non-crystalline In–Ga–Zn oxide with [In]:[Ga]:[Zn] = 1:2:1, Zn atom (neighbours O at 1.99, 2.01, 2.10 and 2.11 Å; H at 1.82 Å; nearest metal Zn at 2.92 Å; 1.82 Å from the defect) at interstitial H (charge -1; as H on metal; nearest metals Zn at 1.8 Å, In at 1.9 Å, Zn at 2.8 Å, Ga at 3.0 Å and Zn at 3.2 Å)
functional: LAK on r2SCAN geometries
remark: such values missed their lab check; a learned potential made the glass; usually not the lowest form at this charge; includes a lasting rearrangement of the glass
C_Q(⁶⁷Zn): 13.1 MHz
η_Q: 0.58